Calculations on a free-standing (-111) film of 6 cation layers cut from monoclinic (P21/c) HfO2 (bare, doped with 2 La for Hf and 1 O vacancy per 44 Å² cell, dopants in the outermost cation layer) with r²SCAN+rVV10 (remark: not checked against measurements) yield a solution energy (taking up hexagonal La2O3 and giving off monoclinic HfO2) of -0.537 eV per La and a change on doping in the vacuum-level step (face near the dopants minus far face) of -1.67 eV. Calculations on a free-standing ZrO₂ slab (parent phase: monoclinic P21/c, orientation: (1̄11), cation layers: 6) (bare, doped with 1 La for Zr and 1 interstitial H per 44 Å² cell, dopants in the outermost cation layer) with r²SCAN+rVV10 (remark: not checked against measurements) yield a solution energy (taking up hexagonal La2O3 and H2O and giving off monoclinic ZrO2) of -1.800 eV per La and a change on doping in the vacuum-level step (face near the dopants minus far face) of -1.18 eV.